{"formula": "CaCuO₂", "sg": "I4₁/amd", "xc": "r²SCAN+U", "cell volume per atom [Å³ per atom]": 11.3}
{"formula": "Ca₄ZrSi₄O₁₄·5H₂O", "sg": "P1", "xc": "the RPA on the volume (on r²SCAN's orbitals)", "RPA equilibrium volume [Å³ per atom]": 10.17}
{"formula": "YFeC2", "sg": "Amm2", "case": "double counting: fixed, bands: pbesol, kelvin: 600", "xc": "PBEsol+DMFT at 600 K with a fixed double counting, paramagnetic", "band gap of the paramagnetic state from DMFT [eV]": 0.0, "correlation-induced mass enhancement calculated with DMFT": 1.61, "γ per formula unit (DMFT) [mJ/(mol K²)]": 13.4, "largest long-lived local moment of the paramagnet along a single axis from dynamical mean-field theory [μB]": 0.61, "largest equal-time local moment ⟨m_z²⟩^(1/2) from dynamical mean-field theory (DMFT) [μB]": 1.85}
{"formula": "SrCu₃SbO₅", "sg": "Pmmm", "xc": "DFT-r2SCAN", "cell volume per atom [Å³ per atom]": 14.0}
{"formula": "AuSiNS", "sg": "C2/c", "xc": "DFT-r2SCAN", "heat of formation [eV/atom]": -0.65}
{"formula": "ZrSiSe₄", "sg": "P2₁/c", "xc": "r²SCAN+rVV10", "cell volume per atom [Å³ per atom]": 26.1}
{"formula": "SrCu₄O₃", "sg": "C2/m", "xc": "DFT-r2SCAN", "cell volume per atom [Å³ per atom]": 14.4}
{"formula": "Mn₅NiSi₆", "sg": "P2₁/m", "xc": "DFT-r2SCAN", "mass per unit volume [g/cm^3]": 5.43, "ΔE vs. competing phases [meV atom⁻¹]": 116, "cohesive energy [eV/atom]": 4.31, "density of states at the Fermi energy [per eV per atom]": 0.41}
{"formula": "YCu2Si", "sg": "Pnma", "xc": "DFT-r2SCAN", "cell volume per atom [Å³ per atom]": 16.1}
{"formula": "orthorhombic bismuth(III) selenide", "xc": "G0W0 from r²SCAN (with r²SCAN's spin-orbit coupling added)", "theoretical minimum direct band gap (G0W0+SOC) [eV]": 1.01, "theoretical Eg,dir − Eg (G0W0+SOC) [eV]": 0.00}
{"formula": "SrTeF₆", "sg": "Pna2₁", "xc": "DFT-r2SCAN", "theoretical band gap [eV]": 5.86}
{"formula": "Mn₆P₂Te₃", "sg": "Cmme", "xc": "r²SCAN+rVV10", "theoretical direct band gap [eV]": 0.90}
{"formula": "Nb5S2", "sg": "I4/mmm", "xc": "r²SCAN+DMFT at 600 K with a fixed double counting", "magnetic-ion contribution to the states at the poorer edge of the DMFT gap (0 if there is no gap or a wide band sets it) [%]": 0.00}
{"formula": "manganese disilicide", "sg": "Fddd", "xc": "DFT-r2SCAN", "net magnetic moment μ [μB/atom]": 0.00}
{"formula": "Bi₂IrTe₅", "sg": "I4/mmm", "xc": "r²SCAN+rVV10", "cell volume per atom [Å³ per atom]": 29.2}
{"formula": "K₃CoTa₄Si₂O₁₇", "sg": "C2/m", "xc": "DFT-HSE06", "theoretical band gap [eV]": 3.62}
{"formula": "fingerite (Cu₁₁V₆O₂₆)", "xc": "r²SCAN+U", "remark": "not an altermagnet", "current spin polarization along the optimal direction [%]": 0.00, "largest altermagnetic splitting between spin-up and spin-down bands [eV]": 0.00, "average altermagnetic spin splitting [eV]": 0.000}
{"formula": "GeAs₂S₅", "sg": "P2₁/c", "xc": "r²SCAN+rVV10", "mass per unit volume [g/cm^3]": 3.24, "ΔE vs. competing phases [meV atom⁻¹]": 4, "cohesive energy [eV/atom]": 3.45}
{"formula": "InGaO₂", "sg": "I-4m2", "xc": "DFT-r2SCAN", "mass per unit volume [g/cm^3]": 5.84, "ΔE vs. competing phases [meV atom⁻¹]": 217, "cohesive energy [eV/atom]": 4.20, "density of states at the Fermi energy [per eV per atom]": 0.15}
{"formula": "V₂MoIn", "sg": "Fm-3m", "case": "(210) surface plane", "xc": "DFT-r2SCAN", "E_surf [J m-2]": 2.06}
{"formula": "Y₆CrGe", "sg": "Pm", "xc": "DFT-r2SCAN", "cell volume per atom [Å³ per atom]": 28.5}
{"formula": "Hf₂C", "sg": "P4₂/mnm", "xc": "DFT-r2SCAN", "mass per unit volume [g/cm^3]": 12.50, "cohesive energy [eV/atom]": 7.48, "density of states at the Fermi energy [per eV per atom]": 0.505}
{"formula": "Sc₂SnO₄", "sg": "Pnma", "xc": "r²SCAN+rVV10", "heat of formation [eV/atom]": -3.05}
{"formula": "FePd2Ga7", "sg": "I4/mmm", "xc": "DFT-r2SCAN", "remark": "the magnetic order is undecided", "largest site-resolved magnetic moment [μB]": 2.23, "magnetisation μ0M [T]": 0.15, "abs(P(EF)) [%]": 41, "energy advantage of parallel spin alignment over the best alternative arrangement [meV per magnetic atom]": 2}